With PBEsol, we obtain for a substitutional lead impurity at the hafnium site (Pb(Hf)) in HfNb3V2N6 (#156) (1 of 4 replaced) a substitution energy E_sub of 6.80 eV.

Calculations on the (110) facet of Ti2RuRh (#225) (6.5-Å-thick slab) with PBEsol (remark: doubtful) yield an electronic DOS in a window of about ±0.2 eV centered on the Fermi energy of 0.732 states/eV per atom.

Calculations on Ag2Cd2Ga2TeSe5 (P1) with HSE06 yield a crystal density of 5.563 g/cm³, a mean nearest-neighbour distance of 2.500 Å, an a-axis length of 7.344 Å, a unit-cell edge length b of 7.360 Å, a cell length c of 7.474 Å and an average distance from Te to its 4 nearest neighbors of 2.744 Å.

With PBEsol, we obtain for a substitutional vanadium impurity at the chromium site in SrCrO4 (#88) (25% V doping) a net μ_spin per cell of 1 μ_B and a largest atomic spin magnetic moment of 0.176 μ_B.

With TASK, we obtain for the (101) facet of Sr2Cu6As5 (#139) (8.2-Å-thick slab) (remark: doubtful: the cells may differ in a second way, such as a distortion that only some of them made, so their differences needn't come from the stated change) a WF of 4.17 eV.

Calculations on the (001) facet of CrAg8 (#139) (6.1-Å-thick slab) with PBEsol (remark: doubtful) yield an electronic DOS in a window of about ±0.2 eV centered on the Fermi energy of 0.402 states/eV per atom.

Calculations on the (110) facet of NaSnF2Cl (#11) (10.0-Å-thick slab) with PBEsol yield a surface formation energy of 0.27 J/m2.

Calculations on a neutral lithium interstitial (Li(i)) in BaZrP2 (#166) (28-atom simulation cell, with respect to the elemental phases) with rev-vdW-DF2 (remark: doubtful: it includes the strain energy of another functional's geometry) yield a defect formation enthalpy ΔHf of -0.22 eV.

Calculations on a nanosheet of Zr3VSe8 (#166) (2-layer stack) with rVV10 yield a mean nearest-neighbour distance of 2.639 Å, a vertical height h between the lowest and highest atoms of 9.644 Å and an avg. interlayer spacing of 6.345 Å.

With optB88-vdW, we obtain for a neutral missing arsenic atom (V(As)) (next to 3 Al and 3 In) in In3AlAs4 (#166) (32-atom simulation cell, with respect to the elemental phases) (remark: doubtful: it includes the strain energy of another functional's geometry) a defect formation enthalpy ΔHf of 0.48 eV.

Calculations on the (11-20) facet of MgZnGa (#187) (13.0-Å-thick slab) with HSEsol yield a calculated energy band gap of 0.00 eV.

With HSE06, we obtain for a (0001)-cut slab of Mn2Ga2Si (about 10 Å thick, orientation given in the ordered crystal's axes, with aluminum in place of the outermost gallium) (remark: doubtful) a WF of 3.88 eV.

Calculations on a nanosheet of NbNiTe5 (#63) (2-layer stack) with HSE06+D3(BJ) yield a WF of 4.89 eV.

Calculations on PtAu (#129) with HSE06 yield a calculated energy band gap of 0.00 eV. Experimentally, Au0.5Pt0.5 (alloy) has a band gap of 0 eV (metallic, no gap).

With PBEsol, we obtain for the (110) surface of Ir4RhAl5 (P4/mmm) (8.5 Å film) a WF of 5.12 eV.

Calculations on In2Ga2Te5S (#8) with r2SCAN+D3(BJ) yield an energy at which optical absorption first reaches 10 per micrometre of 1.734 eV, a reflectivity R(λ = 589 nm) of 36.80 %, a refractive index at 589 nm of 3.806, an optical constant k at λ = 589 nm of 0.994, a refractive index at 193 nm of 1.472 and an optical constant k at λ = 193 nm of 2.280.

Calculations on 4H-ZnS (P63mc) with HSE06 yield a calculated largest spacing between adjacent energy levels near the Fermi level of 3.423 eV and a calculated energy of the lowest unoccupied state relative to the highest occupied state of 3.423 eV. Experimentally, it has a band gap of 3.85 eV (4H).

Calculations on Nb2AuC (#194) with r2SCAN yield an electronic DOS in a window of about ±0.4 eV centered on the Fermi energy of 0.517 states/eV per atom.

With PBEsol, we obtain for the (10-10) facet of Cs2LaAgI6 (#164) (14.5-Å-thick slab) a surface formation energy of 0.06 J/m2.

With rev-vdW-DF2, we obtain for the (110) facet of CaMg2Ir (#63) (11.7-Å-thick slab) a WF of 3.71 eV.

With PBEsol, we obtain for a neutral missing silver atom (V(Ag)) (site 1 of 2) in TiAu12Ag3 (#123) (32-site supercell) an electronic DOS in a window of about ±0.4 eV centered on the Fermi energy of 0.529 states/eV per atom, a spin polarisation in the vicinity of the Fermi level of 14.44 %, a net μ_spin per cell of 1.807 μ_B and a largest atomic spin magnetic moment of 0.625 μ_B.

Calculations on RuCuZn2 (#12) with HSE06 yield an electronic DOS in a window of about ±0.4 eV centered on the Fermi energy of 0.366 states/eV per atom.

With rMS-RPBEl, we obtain for a substitutional cadmium impurity at the copper site (Cd(Cu)) in Cu2O3 (#43) (1 of 12 replaced) (remark: doubtful: it includes the strain energy of another functional's geometry) a substitution energy E_sub of 0.14 eV.

Calculations on a substitutional sulfur impurity at the bromine site (S(Br)) (next to 3 Pb) in a sheet of CaPb2Br6 (1 of 18 replaced) with LDA yield a valence band maximum below the vacuum level of 6.73 eV.

With DD-r2SCANH, we obtain for a substitutional selenium impurity at the gallium site (Se(Ga)) in GaP (1 of 16 replaced) a calculated energy of the lowest unoccupied state relative to the highest occupied state of 0.823 eV, a net μ_spin per cell of 1 μ_B and a largest atomic spin magnetic moment of 0.336 μ_B.

Calculations on a (101)-cut slab of Pd4Si (thickness of about 9 Å, with substitution of the outermost Pd by Ag) with PBEsol yield a WF of 4.52 eV.

With r2SCAN, we obtain for Rh5Pt4 (#139) an electronic DOS in a window of about ±0.2 eV centered on the Fermi energy of 1.673 states/eV per atom.

Calculations on the (010) facet of LaO2 (#12) (10.2-Å-thick slab) with LDA (remark: doubtful: it includes the strain energy of another functional's geometry) yield a surface formation energy of 1.20 J/m2.

With HSE06, we obtain for a neutral Cu interstitial in La2BiFeO6 (R3) (30-atom cell, from the pure elements) a defect formation enthalpy ΔHf of 1.79 eV.

Calculations on the (010) facet of Nb5TiC6 (#12) (9.4-Å-thick slab) with r2SCAN yield a mean nearest-neighbour distance of 2.155 Å, a film thickness (nucleus to nucleus) of 7.821 Å and a shortest nearest-neighbor distance of 2.087 Å.

With PET-OMat-S (machine-learned potential), we obtain for Ti3B4 (#71) a formation energy of -0.93 eV/atom.

Calculations on the (100) facet of Rh3Sn4 (#12) (6.3-Å-thick slab) with r2SCAN+rVV10 yield an electronic DOS in a window of about ±0.2 eV centered on the Fermi energy of 0.547 states/eV per atom.